CsCu2Cl2I (space group P21/m, no. 11), neutral interstitial iodine (I_i), 24 atoms/cell by DFT-r2SCAN -> maximum atomic displacement in the host lattice 1.162 Å
hafnium vanadium bromide (HfVBr6) (space group P-31m, no. 162), neutral interstitial hafnium (Hf_i), 24 atoms/cell by r2SCAN+D3(BJ) -> maximum atomic displacement in the host lattice 0.256 Å
vanadium niobium oxide (VNbO4) (space group Pmma, no. 51), neutral interstitial vanadium, 24 atoms/cell by DFT-r2SCAN -> maximum atomic displacement in the host lattice 1.099 Å
Ga6P3As2Sb (space group Pm), neutral F interstitial, 24-atom cell by DFT-r2SCAN -> maximum atomic displacement in the host lattice 0.207 Å
strontium platinum hydride (Sr2PtH6) (space group Cmce, no. 64), neutral interstitial hydrogen (H_i), 36 atoms/cell by DFT-r2SCAN -> maximum atomic displacement in the host lattice 0.332 Å
titanium indium antimonide (Ti5In2Sb) (space group I4/mmm, no. 139), neutral interstitial antimony (Sb_i), 32 atoms/cell by DFT-r2SCAN -> maximum atomic displacement in the host lattice 0.875 Å
MgAgSe2O6 (space group C2/m, no. 12), neutral interstitial oxygen (O_i), 30 atoms/cell by DFT-r2SCAN -> maximum atomic displacement in the host lattice 0.247 Å
Y3NiCu2Al3 (space group P31m), neutral Cu interstitial, 27-atom cell by DFT-r2SCAN -> maximum atomic displacement in the host lattice 2.311 Å
indium gallium aluminum antimonide (In2Ga3Al3Sb8) (space group P1, no. 1), neutral oxygen interstitial (O_i), 32 atoms/cell by DFT-r2SCAN -> maximum atomic displacement in the host lattice 0.399 Å
vanadium molybdenum chromium nitride (VMo2CrN4) (space group P3m1, no. 156), neutral vanadium-on-molybdenum antisite defect (site 1 of 2), 32 atoms/cell by DFT-PBEsol (remark: doubtful: the cells may differ in a second way, such as a distortion that only some of them made, so their differences needn't come from the stated change) -> maximum atomic displacement in the host lattice 0.089 Å
zirconium titanium nitride (ZrTi2N) (space group Cmmm, no. 65), neutral interstitial zirconium (Zr_i), 36 atoms/cell by DFT-r2SCAN -> maximum atomic displacement in the host lattice 0.712 Å
Tl2PbHfSe4 (space group C2/c), neutral Hf interstitial, 32-atom cell by DFT-r2SCAN -> maximum atomic displacement in the host lattice 1.474 Å
beryllium zinc telluride (BeZnTe2) (space group P3m1, no. 156), neutral interstitial tellurium (Te_i), 36 atoms/cell by DFT-HSE06 -> maximum atomic displacement in the host lattice 1.328 Å
Ca2RhIn3 (space group P63/mmc), neutral In interstitial, 36-atom cell by DFT-r2SCAN -> maximum atomic displacement in the host lattice 2.656 Å
Ba2ZrS2Te2 (space group I4/mmm, no. 139), neutral helium interstitial (He_i), 35 atoms/cell by DFT-HSE06 -> maximum atomic displacement in the host lattice 0.104 Å
barium rhodium bismuth oxide (Ba3Rh2BiO9) (space group P-3m1, no. 164), neutral carbon interstitial (C_i), 30 atoms/cell by DFT-r2SCAN -> maximum atomic displacement in the host lattice 1.041 Å